First-principles data

[r2SCAN meta-GGA] Ce3Co8P6 (space group No. 65): crystallographic density Dx = 7.49 g/cm^3, energy above the convex hull of competing phases = 49 meV per atom, cohesive energy (E_coh) = 4.98 eV per atom, DOS(EF) = 0.61 per eV per atom
[r2SCAN meta-GGA] BeMn3O4 (space group P-43m): E_f = -2.1 eV per atom
[HSE06 hybrid DFT] Rb3BiF6 (space group No. 148): theoretical Eg^dir = 6.24 eV
[r2SCAN+rVV10] Bi2MnO3F3 (space group No. 4): cell volume per atom = 13 Å³/atom